formula & case & theory & remark & surface preparation energy (distortion to the adsorption geometry) [eV] & adsorbate distortion energy [eV] & E_int between the deformed adsorbate and surface [eV] & nonlocal dispersion contribution to the adsorption energy [eV] & ΔZPE_ads [eV] & highest harmonic wavenumber of the adsorbate [cm-1] \\
\hline
WCl5 on amorphous Al2O3 with fluorine at 7.2 per nm² & adsorbed without dissociation, 0.90/nm² & r²SCAN+rVV10 & partly dissociated, with a bond stretched by over 18%; one small patch, and a learned potential made the glass; the surface is metastable, as it has a lower form; a bond of the surface opens & 8.23 & 3.27 & -13.68 & -0.55 & 0.04 & 578 \\